{"formula": "V2ZnO4", "sg": "I4_1/a", "xc": "r2SCAN+U", "ρ_calc [g/cm^3]": 5.16, "energy relative to competing phases [meV per atom]": -46, "measured": "V2ZnO4 (spinel, Fd-3m): density = 5.17 g/cm³ (X-ray density)"}
{"formula": "Ni8Co4Fe", "sg": "C2/m", "xc": "r2SCAN", "bulk modulus K [GPa]": 215}
{"formula": "YAP (AlYO3)", "xc": "r2SCAN", "electron DOS mass [m_0]": 3.47, "m*_DOS,h [m_0]": 3.18, "minimum energy separation to the next conduction band for states near the CBM [eV]": 0.10, "minimum directional electron effective mass [m_0]": 1.14, "m*e along the heaviest axis [m_0]": 4.35, "abs(Ec↑ − Ec↓) [eV]": 0.00}
{"formula": "Ti2CaO5", "sg": "Cmcm", "xc": "r2SCAN", "bulk modulus K [GPa]": 167}
{"formula": "LaBa5O6", "sg": "C2/m", "xc": "r2SCAN", "shear modulus of elasticity [GPa]": 40, "E-modulus [GPa]": 103}
{"formula": "Pt3ZnO6", "sg": "Cmmm", "xc": "r2SCAN", "ρ_calc [g/cm^3]": 11.06, "energy relative to competing phases [meV per atom]": -33, "E_coh per atom [eV atom⁻¹]": 4.41}
{"formula": "orthorhombic ZrSrO3", "sg": "Pnma", "xc": "r2SCAN with independent particles and HSE06's gap, at long wavelengths", "zero-frequency birefringence at the independent-particle level": 0.010, "independent-particle refractive index in the long-wavelength limit": 1.98}
{"formula": "HfNiGa", "sg": "P-62m", "xc": "r2SCAN", "ratio of the two largest principal plasma energies (smaller/larger)": 0.16, "solar absorptivity of a planar surface [%]": 45, "visible light transmittance of a film 10 nm thick [%]": 16, "plasmonic figure of merit −ε′/ε″ at 633 nm": 0.00, "reflectance at 633 nm [%]": 53, "reflectance contrast between polarisations at 633 nm [points]": 6}
{"formula": "ordered Mg0.25Hg0.25Zn0.5Se", "sg": "I-42m", "xc": "r2SCAN+rVV10", "formation enthalpy [eV atom⁻¹]": -0.82}
{"formula": "ScNiGe", "sg": "Pnma", "xc": "r2SCAN", "shear modulus of elasticity [GPa]": 69, "E-modulus [GPa]": 176}
{"formula": "MgV13O18", "sg": "P1", "xc": "r2SCAN+U", "formation enthalpy [eV atom⁻¹]": -2.37}
{"formula": "zircon-type VGdO4", "case": "(100) surface", "xc": "r2SCAN", "surface formation energy [J/m2]": 0.62}